{"formula": "Y2SeO6", "sg": "I-42m", "case": "-3% biaxial strain in the (110) plane", "xc": "DFT (r2SCAN)", "electron effective mass m* [m0]": 0.73}
{"formula": "BrI", "sg": "Cmcm, No. 63", "case": "biaxial ε∥ = -3%, (001) plane", "xc": "DFT (LDA)", "electron effective mass m* [m0]": 0.93}
{"formula": "GeTeF6", "sg": "R-3, No. 148", "xc": "DFT (r2SCAN)", "electron effective mass m* [m0]": 0.35}
{"formula": "Li3NbSeTe3", "sg": "R3m, No. 160", "xc": "MGGAC", "electron effective mass m* [m0]": 1.46}
{"formula": "C20H10N2", "sg": "P-1, No. 2", "case": "P = 1.5 GPa", "xc": "r2SCAN+D4", "remark": "doubtful: the cell isn't fully relaxed", "electron effective mass m* [m0]": 2.38}
{"formula": "SrCuTeF", "sg": "P4/nmm", "xc": "DFT (PBEsol)", "electron effective mass m* [m0]": 0.33}
{"formula": "ScZn3AlO6", "sg": "R3m, No. 160", "case": "P = 4.5 GPa", "xc": "DFT (PBEsol)", "electron effective mass m* [m0]": 0.33}
{"formula": "AsN9", "sg": "R-3, No. 148", "xc": "r2SCAN+rVV10", "electron effective mass m* [m0]": 5.82}
{"formula": "V4Co5P5", "sg": "I-4", "xc": "DFT (r2SCAN)", "electron effective mass m* [m0]": 0.90}
{"formula": "POCl3", "sg": "Pmn21", "xc": "r2SCAN+D4", "electron effective mass m* [m0]": 1.51}
{"formula": "C14H14Cl2HgN2O", "sg": "P-1", "case": "at 3 GPa", "xc": "r2SCAN+D3(BJ)", "remark": "doubtful: the cell isn't fully relaxed", "electron effective mass m* [m0]": 2.39}
{"formula": "CsRbK2Sr4Bi4", "sg": "I4mm, No. 107", "case": "biaxial ε∥ = +0.8%, (001) plane", "xc": "hybrid DFT (HSE06)", "electron effective mass m* [m0]": 0.17}
{"formula": "Al4BAs5", "sg": "I-4m2, No. 119", "case": "in the unit cell of Al4BP5", "xc": "mTASK", "electron effective mass m* [m0]": 0.33}
{"formula": "calcium dicarbide", "sg": "I4/mmm, No. 139", "case": "biaxial ε∥ = -2.4%, (110) plane", "xc": "DFT (PBEsol)", "remark": "doubtful", "electron effective mass m* [m0]": 0.40}
{"formula": "Pb4HgS5", "sg": "I4/mmm, No. 139", "xc": "DFT (r2SCAN)", "remark": "doubtful: the gap is so narrow that the bands may be inverted", "electron effective mass m* [m0]": 0.22}
{"formula": "LiCa2AgCl6", "sg": "R3, No. 146", "case": "P = 0.5 GPa", "xc": "DFT (PBEsol)", "electron effective mass m* [m0]": 0.48}
{"formula": "thallous nitrite", "sg": "P3121, No. 152", "case": "(0001) in-plane biaxial strain of +2.4%, no out-of-plane cell relaxation", "xc": "hybrid DFT (HSE06)", "electron effective mass m* [m0]": 1.18}
{"formula": "C14H12Cl6Si2", "sg": "P-1", "xc": "HSE06+D3", "remark": "doubtful", "electron effective mass m* [m0]": 2.35}
{"formula": "C18H14O2Se2", "sg": "P-1, No. 2", "case": "biaxial ε∥ = +1.5%, (001) plane", "xc": "rVV10", "remark": "doubtful", "electron effective mass m* [m0]": 1.02}
{"formula": "MgNa2SiSe4", "sg": "I-42m", "xc": "mBEEF", "electron effective mass m* [m0]": 0.30}
{"formula": "InCuTiCl6", "sg": "P312", "xc": "TASK", "remark": "doubtful: the gap is so narrow that the bands may be inverted", "electron effective mass m* [m0]": 2.00}
{"formula": "Sr2As2O2Se3", "sg": "C2/m, No. 12", "xc": "DFT (r2SCAN)", "remark": "doubtful", "electron effective mass m* [m0]": 0.32}
{"formula": "SrCaTiO4", "sg": "Cmcm, No. 63", "xc": "DFT (r2SCAN)", "remark": "doubtful", "electron effective mass m* [m0]": 0.64}
{"formula": "SnSi5N8", "sg": "I-4", "xc": "vdW-DF3-opt2", "electron effective mass m* [m0]": 0.39}
{"formula": "CaNa2Se2", "sg": "P-3m1", "case": "on the lattice of CaAg2Se2", "xc": "PBEsol+D3(BJ)", "electron effective mass m* [m0]": 0.21}
{"formula": "Ba2PbWO6", "sg": "C2/m", "xc": "hybrid DFT (HSE06)", "remark": "doubtful", "electron effective mass m* [m0]": 0.58}
{"formula": "α-lithium iodate", "case": "-1% [0001] uniaxial strain", "xc": "DFT (r2SCAN)", "electron effective mass m* [m0]": 0.73}
{"formula": "Al3N2P", "sg": "Cmc21, No. 36", "case": "in the unit cell of Ga3N2P", "xc": "DFT (r2SCAN)", "remark": "doubtful", "electron effective mass m* [m0]": 0.41}
{"formula": "NaLaHf2O6", "sg": "P4/mmm, No. 123", "xc": "DFT (r2SCAN)", "remark": "doubtful", "electron effective mass m* [m0]": 1.19}
{"formula": "GeSi5", "sg": "P2/c", "case": "+1% biaxial strain in the (001) plane", "xc": "DFT (r2SCAN)", "electron effective mass m* [m0]": 0.29}
{"formula": "Sb2STe2", "sg": "R-3m", "xc": "GAM", "remark": "doubtful: the gap is so narrow that the bands may be inverted", "electron effective mass m* [m0]": 0.09}
{"formula": "MgSiO3 post-perovskite", "sg": "Cmcm", "xc": "WC", "electron effective mass m* [m0]": 0.38}